{"compound": "ordered Rb0.5Na0.5GeH3", "space_group": "Pm", "method": "DFT (r2SCAN)", "static dielectric constant ε_0": 7.9}
{"compound": "Pb3Si2", "space_group": "R-3m", "method": "PET-OMat-S (machine-learned potential)", "remark": "without LO-TO splitting", "ω_max(Γ) [cm^-1]": 405}